Calculations on Fe$_{3}$Pt [R-3m] with r²SCAN yield a bare conduction-electron plasma energy E$_{p}$ of 6.60 eV, a minimum principal-axis bare plasma energy ħω_p,min of 6.34 eV, a first (lowest) plasmon energy of 13.44 eV, a Q$_{LSP}$ (−ε′/ε″) at 633 nm of 0.21, a solar absorptance of an opaque sample of 34 % and a visible light transmission (VLT) through a 10 nm film of 24 %.
With r²SCAN, we obtain for Ta4Nb3 [R-3m] a reflectance at a wavelength of 450 nm of 48 %, a reflectance at a wavelength of 550 nm of 43 %, a reflectance at a wavelength of 633 nm of 47 % and a reflectance at a wavelength of 650 nm of 52 %.
With r²SCAN, we obtain for NaAcTc$_{2}$O$_{8}$ [I-4] a magnetic moment per atom of 0.00 μB/atom.
With r2SCAN+rVV10, we obtain for Eu$_{2}$AtBr$_{3}$ [P6$_{3}$mc] a site-projected magnetic moment of At of -0.04 μ_B.
With r²SCAN, we obtain for In7Sn5Bi [Cm] an avg. Bader vol. (In) of 26.5 Å³, an avg. Bader vol. (Sn) of 29.5 Å³ and an avg. Bader vol. (Bi) of 33.7 Å³.
Calculations on Ba2AlNbO6 [R-3m] with r²SCAN yield a formation enthalpy of -3.20 eV per atom.
With r2SCAN+rVV10, we obtain for C$_{7}$H$_{12}$N$_{2}$O$_{2}$ [P-1] a carbon 2p occupation number per atom of 2.7, a barycentre of the filled part of the C 2p band referenced to the valence band edge E$_{v}$ of -4.75 eV, a hydrogen 1s occupation number per atom of 0.7, a barycentre of the filled part of the H 1s band referenced to the valence band edge E$_{v}$ of -4.90 eV, an oxygen 2p occupation number per atom of 4.7 and a barycentre of the filled part of the O 2p band referenced to the valence band edge E$_{v}$ of -2.65 eV.
Calculations on Y$_{2}$MoO$_{4}$(SeO$_{3}$)$_{2}$ [P-1] with r²SCAN yield an electron effective mass of 9.80 m_0.
Calculations on Fe4Pd3Pt2 [C2/m] with r²SCAN yield an electronic density of states N(E$_{F}$) with SO coupling of 0.67 per eV per atom.
With r²SCAN, we obtain for Y$_{5}$In$_{3}$ [P6$_{3}$/mcm] an average imaginary part of the interband relative permittivity (800–2500 nm) of 28.
Calculations on Pr$_{6}$Fe$_{13}$Au [I4/mcm] with r²SCAN yield an avg. Bader vol. (Pr) of 25.1 Å³, an avg. Bader vol. (Fe) of 15.0 Å³ and an avg. Bader vol. (Au) of 36.2 Å³.
With r²SCAN, we obtain for Ta2MoCo [Fm-3m] a bare conduction-electron plasma energy E$_{p}$ of 4.89 eV, a first (lowest) plasmon energy of 15.62 eV, a solar absorptance of an opaque sample of 42 %, a visible light transmission (VLT) through a 10 nm film of 13 % and an average imaginary part of the interband relative permittivity (800–2500 nm) of 23.
With r²SCAN, we obtain for Ca$_{2}$Al$_{3}$Sn [R-3m] a real part of the dielectric function at 633 nm of -7.9 and an imaginary permittivity ε″ at 633 nm of 18.
With r2SCAN+rVV10, we obtain for Rb$_{4}$LiCe$_{3}$Se$_{8}$ [R-3m] a V$_{zz}$ at the Li nucleus of 0.02 ×10²¹ V/m².
Calculations on Sr2PuVO6 [P21/c] with r2SCAN+U yield a V$_{zz}$ at the Sr nucleus of -4.64 ×10²¹ V/m², an EFG asymmetry (Sr) of 0.31, a size of the Sr NMR quadrupolar coupling C$_{Q}$ of 34.2 MHz, a highest zero-field quadrupole resonance frequency of the Sr nuclei of 5.66 MHz, a V$_{zz}$ at the V nucleus of 4.99 ×10²¹ V/m² and an EFG asymmetry (V) of 0.10.
Calculations on MgAg12In6 [R-3] with r²SCAN yield a formation enthalpy of -0.03 eV per atom.